According to HSE06, a (001) slab of ZrScGe (P4/nmm) (7.5 Å film) (remark: doubtful: it includes the strain energy of another functional's geometry) has a surface energy of 1.01 J m-2. At the SG4 level, a (100) slab of Al2CuAu7 (I4/mmm) (6.2 Å film) (remark: doubtful) shows a near-Fermi-level density of states (DOS, window half-width ≈ 0.2 eV) of 0.353 states/eV per atom.